Simulation summary

HfCl$_{4}$ adsorbed on α-cristobalite SiO$_{2}$(101) with 2.4 –OSi(CH3)3 and 2.4 –OH per nm², molecular adsorption, coverage 0.61 nm⁻²
functional: r²SCAN+rVV10
remark: distant slab atoms move, so it may depend on the cell's size; one of several forms of this termination
surface distortion energy: 0.53 eV
E(adsorbate in adsorbed geometry) − E(relaxed free adsorbate): 0.65 eV
interaction energy of the deformed adsorbate and surface: -2.16 eV
non-local van der Waals contribution to the adsorption energy: -0.68 eV
ZPE change on adsorption: 0.02 eV
highest adsorbate harmonic frequency: 392 1/cm

low-density amorphous InGaZnO$_{4}$ (5.53 g/cm³), O atom (bonded to 1 In, 1 Ga and 1 Zn at 1.85 to 2.06 Å), non-defective cell, melt-quench realization 8
functional: LAK on r²SCAN geometries
remark: such values missed their lab check; a learned potential made the glass
NQCC C_Q for ¹⁷O: 4.46 MHz

wurtzite Al$_{0.67}$Sc$_{0.33}$N:O with 12.5% anion-site substitution and 4.17% of cation sites vacant for charge compensation, zero stress, single Al$_{30}$Sc$_{16}$N$_{42}$O$_{6}$ SQS, homogeneous polarization switching via the nonpolar h-BN-like phase
functional: GGA-PBEsol
P$_{sp}$ (half the switching charge along c): 99.0 μC/cm2

gas-phase dissociative electron attachment e⁻ + GaH2(SMe) → GaH2 + SMe⁻
functional: ωB97M-V//ωB97X-D3(BJ)
remark: not checked against measurements
reaction threshold energy from thermochemistry at 0 K: 1.72 eV